Q: What does hybrid DFT (HSE06) give for HfTiGe2O8 [Imm2]?
A: The volume is 10 Å³/atom.